Computed values

* InGaZnO4 (amorphous, quench rate = 3 K/ps), O atom (bonded to 2 In and 2 Zn; 3.80 Å from the defect) at an O vacancy holding two H (charge +2; as one H on metal and a hydroxyl; the missing O was bonded to 2 In, 1 Ga and 1 Zn; nearest metals Ga at 1.9 Å, Zn at 2.1 Å, In at 2.3 Å, In at 2.5 Å and Zn at 3.3 Å): LAK on r2SCAN geometries (remark: such values missed their lab check; a learned potential made the glass) ¹⁷O quadrupolar coupling constant C_Q -2.79 MHz
* gas-phase reaction ZrCp2Me2 + NH3 → ZrCp2Me(NH2) + CH4: transition-state theory on r2SCAN-D4//PBE0-D3(BJ) (remark: not checked against measurements; the barrier from the reactants' complex may be much higher) lg(k′/s⁻¹) at 200 °C and 100 Pa coreactant partial pressure, pseudo-first-order -5.0, lg(k′/s⁻¹) at 300 °C and 100 Pa coreactant partial pressure, pseudo-first-order -3.8, lg(k′/s⁻¹) at 400 °C and 100 Pa coreactant partial pressure, pseudo-first-order -3.0
* (001) face of bare monoclinic HfO2, ordered monolayer of the thiol C10H5F17S (R-SH → RS* + H*, R = 1H,1H,2H,2H-perfluorodecyl, H* on a surface anion), grafting density 1.9 molecules/nm², 1 per simulation cell: optB88-vdW on rev-vdW-DF2 geometries (remark: not checked against measurements) SAM formation energy per molecule vs the unfunctionalized surface and gas-phase precursor (negative if exothermic) -2.86 eV
* H2O on β-Mo2N(001) with both Mo and N atoms in the terminating layer: optB88-vdW//rev-vdW-DF2 (remark: the same calculation in rev-vdW-DF2 missed its lab check) chemisorption or physisorption energy (negative if bound) -0.83 eV
* TaN (P-6m2), interstitial Ti: r²SCAN (remark: not checked against measurements) heat of solution of Ti from bulk titanium 11.06 eV
* the transition state of the gas-phase protolysis AlF3 + HCl → AlClF2 + HF, singlet path: ωB97X-D3(BJ) bond-breaking Al···F distance 1.78 angstrom, bond order (Mayer) of the Al–F bond undergoing cleavage 0.72, bond-breaking H···Cl distance 1.50 angstrom, bond order (Mayer) of the H–Cl bond undergoing cleavage 0.55, forming Al–Cl bond length 2.28 angstrom, Mayer bond order of the developing aluminum–chlorine bond 0.69
* gas-phase ion-pair formation e⁻ + Mo(EtCp)(CO)(NO) → Mo(EtCp)(NO)⁻ + CO⁺ + e⁻: B2GP-PLYP-D3(BJ)//ωB97X-D3(BJ) (remark: not checked against measurements; the double hybrid and the other functionals disagree; spin-contaminated) E_th (thermochemical, 0 K) 15.81 eV
* β-Si3N4 (P63/m), Y substitutional on Si, charge +1, spin 1, about Cs symmetry, nucleus: Y with 7 N at 2.20 to 2.91 Å, part of the defect, 4.05 Å from the atom with the most spin: DD-PBE0 on HSE06 geometries (remark: the isotropic part lacks core polarization) isotropic HFCC of ⁸⁹Y 0.20 MHz, axial component b of the ⁸⁹Y hyperfine tensor (where A∥ = a + 2b) -0.08 MHz
* F at the Σ3(111)[1-10] coherent twin boundary in fcc Rh, substitutional (Rh replaced), solute loading 1.33 atoms per nm²: LAK + Landauer transport (remark: the same calculation in r2SCAN missed its lab check on pure metals' clean boundaries; may not be converged) Δγ_GB (specific resistance change from the clean GB) 0.0983 fΩ m², specific resistance 0.166 fΩ m², mean electron reflection probability 27.0 %, G/A (Landauer) 1.633 ×10¹⁵ S/m²
* the gas-phase dissociative electron attachment e⁻ + MoPhCl5 → MoPhCl4 + Cl⁻: r2SCAN-D4//ωB97X-D3(BJ) (remark: not checked against measurements) E_th (thermochemical, 0 K) -2.13 eV
* the gas-phase dissociative electron attachment e⁻ + GeMe2(NH2) → GeMe(NH2)⁻ + CH3: ωB97M-V//ωB97X-D3(BJ) (remark: not checked against measurements) E_th (thermochemical, 0 K) 1.53 eV
* H-covered Si(110), reaction H(g) + H* → H2(g) (abstraction by a radical) at a surface Si atom, 1.25 nm² cell: rev-vdW-DF2//r2SCAN+rVV10 (remark: not checked against measurements) overall reaction energy, from separated reactants to separated products -1.29 eV, E_rxn with the gaseous product still adsorbed, relative to the separated reactants -1.34 eV, desorption energy of the volatile product 0.05 eV
* polar orthorhombic (Pca21) Hf0.5Zr0.5O2 with Zn on 6.25% of the cation sites and compensating vacancies on 3.12% of the O sites, stress-free, one quasi-random Hf15Zr15Zn2O62 cell, uniform polarization reversal through the tetragonal structure: LDA (remark: the same calculation in r2SCAN+rVV10 missed its lab check; real films switch at far lower fields) forward intrinsic coercive field (maximum-slope estimate from the switching path) 9.4 MV/cm, backward-switching intrinsic E_c, from the steepest gradient of the energy–polarization path 7.1 MV/cm
* the reaction SiOC(CF3)(CHC(CF3)(O))* → hfac* + Si* on Ir(111), hfac: hexafluoroacetylacetonate: RPBE//rev-vdW-DF2 E_a from the adsorbed reactant 0.59 eV
* gas-phase dissociative ionization e⁻ + MoCp2(OMe)2 → MoCp2(OMe) + OCH3⁺ (rearranged) + 2 e⁻: r2SCAN-D4//ωB97X-D3(BJ) (remark: not checked against measurements) E_th (thermochemical, 0 K) 9.80 eV
* aqueous conversion of [Ni(C7H3NO4)(H2O)3] (octahedral, triplet, ligand bound by 2 carboxyl O and 1 ring N) to [Ni(C7H3NO4)(H2O)4] (octahedral, triplet, ligand bound by 1 carboxyl O and 1 ring N), balanced by liquid water; ligand, in any protonation state: dipicolinate: ωB97M-V/SMD//B3LYP-D4 with no outer waters (remark: not checked against measurements) ΔG⦵ at 25 °C 18.7 kJ mol⁻¹
* interface model of monoclinic HfO2(001) on a-SiO2, O atom (bonded to 1 Si at 1.69 Å and 2 Hf at 2.12 Å; 2.8 Å from the defect's centre; 0.1 Å into the monoclinic HfO2 from the interface) at interstitial H (charge -1; 2.3 Å into the amorphous SiO2 from the interface) in a stack: r2SCAN ΔSCF on HSE06 geometries (remark: atoms' shifts narrowly missed their lab check; one small model of the interface; includes a wider rearrangement of the stack; atoms move off their sites) defect-induced shift in the O 1s binding energy of the same atom 1.36 eV
* germanium–zirconium neutral-atom pair in isolation, for the lowest-energy unrestricted determinant found: scalar-relativistic r2SCAN N↑ − N↓ at 1.3 Å separation 2, N↑ − N↓ at 1.4 Å separation 2, N↑ − N↓ at 1.5 Å separation 2, N↑ − N↓ at 1.6 Å separation 2, N↑ − N↓ at 1.8 Å separation 2, N↑ − N↓ at 2 Å separation 2
* extra Zn atom in low-density amorphous SiO2, averaged over cells with only the lowest-energy site of each counted: r2SCAN+rVV10 on r2SCAN geometries (remark: not checked against measurements; the glass is a bond-switching model) (+2/+1) defect level above the top of the valence band 2.30 eV, (+1/0) defect level above the top of the valence band 2.33 eV
* bare NiSi(010), in the setting Pnma, whose b is the shortest axis, surface Si atom (bonded to 4 Ni and Si, and to Cl of the adsorbate; level with the adsorbate-free surface's top heavy atom; one of 2 alike) beside reacted Si2Cl6 (split into Cl4Si2 (on Ni and Si) and 2 × Cl (on Si)), coverage 0.89 per nm²: r2SCAN ΔSCF on r2SCAN+rVV10 geometries (remark: its lab check passed, but had no case like this; the thin slab distorts; the surface is metastable, as it has a lower form; other products may be lower) Si 2p3/2 core-electron binding energy (CEBE) from E_F on a scale anchored to one measured line 99.80 eV, binding energy offset of the silicon 2p3/2 photoemission peak from the substrate's own peak 0.23 eV, Si 2p3/2 CLS in the initial-state approximation, relative to the substrate peak 0.27 eV, final-state (screening) contribution to the Si 2p3/2 binding energy shift from the substrate line -0.04 eV
* bond scission in a free Ni(OH) molecule yielding Ni and OH: r2SCAN-D4//ωB97X-D3(BJ) (remark: not checked against measurements; the double hybrid and the other functionals disagree; an electronic state is unsure) bond dissociation energy (BDE) at 0 K 3.42 eV
* gas-phase dissociation Hf(NH2)3(NMe2)⁺ → Hf(NH2)3⁺ + NMe2: ωB97M-V//ωB97X-D3(BJ) (remark: not checked against measurements) E_diss at 0 K 2.62 eV
* amorphous SiO2 slab with an areal density of 4.1 OH per nm², etch step (*O)2Si(OH)2 + HF(g) → (*O)SiF(OH)2 + *OH (HF breaking the Si-O back bond), initial d(Si–O) = 1.60, 1.63, 1.64, 1.64 Å at one Si site, 1.45 nm² supercell: r2SCAN+rVV10 (remark: one patch of a glass that a learned potential made; one site of one small amorphous model; the surface is metastable, as it has a lower form) zero-point correction to the activation barrier from the adsorbed state -0.05 eV, zero-point correction to the apparent activation barrier, measured from the separated reactants 0.03 eV, zero-point vibrational energy correction to the adsorption energy before reaction 0.08 eV
* gas-phase reaction TaCl4(hfac) → TaCl4 + hfac, hfac: hexafluoroacetylacetonato: a collision-limit estimate on ωB97M(2)//PBE0-D3(BJ) (remark: not checked against measurements) log10(k∞,max/s⁻¹) at 200 °C -23.7, log10(k∞,max/s⁻¹) at 300 °C -15.8, log10(k∞,max/s⁻¹) at 400 °C -10.3